Task: estimate the transition-state theory with Eckart tunneling on r²SCAN-D4//ωB97X-D3(BJ) result for the gas-phase ligand-exchange reaction TiF4 + BCl3 → TiClF3 + BCl2F (remark: not checked against measurements; part of the path wasn't followed, so the barrier may be higher).
Answer: log10 of the rate constant in cm³ molecule⁻¹ s⁻¹ (100 °C, high-pressure limit) -16.0, log10 of the rate constant in cm³ molecule⁻¹ s⁻¹ (200 °C, high-pressure limit) -15.5, log10 of the rate constant in cm³ molecule⁻¹ s⁻¹ (300 °C, high-pressure limit) -15.1 and log10 of the rate constant in cm³ molecule⁻¹ s⁻¹ (400 °C, high-pressure limit) -14.8

Q: What does transition-state theory with Eckart tunneling on CCSD(T)//ωB97X-D3(BJ) give for vapor-phase N2H4 addition to MoO2F2 producing MoO(NH2NH)(OH)F2 (remark: not checked against measurements; may be far slower at low pressure; its basis overbinds saddles with such heavy atoms, so the barrier is probably too low)?
A: The log10 of the rate constant in cm³ molecule⁻¹ s⁻¹ (100 °C, high-pressure limit) is -22.8, the log10 of the rate constant in cm³ molecule⁻¹ s⁻¹ (200 °C, high-pressure limit) is -21.3, the log10 of the rate constant in cm³ molecule⁻¹ s⁻¹ (300 °C, high-pressure limit) is -20.2 and the log10 of the rate constant in cm³ molecule⁻¹ s⁻¹ (400 °C, high-pressure limit) is -19.3.

Q: What does transition-state theory with Eckart tunneling on CCSD(T)//ωB97X-D3(BJ) give for the gas-phase silylation reaction SiH2I2 + Si2H6 → SiH3SiHI2 + SiH4 (remark: not checked against measurements; its basis overbinds saddles with such heavy atoms, so the barrier is probably too low)?
A: The log10 of the rate constant in cm³ molecule⁻¹ s⁻¹ (100 °C, high-pressure limit) is -50.2, the log10 of the rate constant in cm³ molecule⁻¹ s⁻¹ (200 °C, high-pressure limit) is -42.7, the log10 of the rate constant in cm³ molecule⁻¹ s⁻¹ (300 °C, high-pressure limit) is -37.8 and the log10 of the rate constant in cm³ molecule⁻¹ s⁻¹ (400 °C, high-pressure limit) is -34.4.

Q: What does transition-state theory with Eckart tunneling on PBE0-D3(BJ)//ωB97X-D3(BJ) give for the gas-phase oxidative addition Ir(acac)(cod) + H2O → IrH(acac)(cod)(OH) (acac: acetylacetonate, cod: 1,5-cyclooctadiene) (remark: the same calculation in ωB97M-V missed its lab check on rates; may be far slower at low pressure)?
A: The log10 of the rate constant in cm³ molecule⁻¹ s⁻¹ (100 °C, high-pressure limit) is -32.6, the log10 of the rate constant in cm³ molecule⁻¹ s⁻¹ (200 °C, high-pressure limit) is -28.6, the log10 of the rate constant in cm³ molecule⁻¹ s⁻¹ (300 °C, high-pressure limit) is -25.9 and the log10 of the rate constant in cm³ molecule⁻¹ s⁻¹ (400 °C, high-pressure limit) is -24.0.